Simulation summary

Compound	Symmetry	Theory	Width of the hyperbolic region [eV]	Mean interband ε″ (800–2500 nm)
tetragonal LaCu2Al9	I41/amd	r2SCAN	0.00	98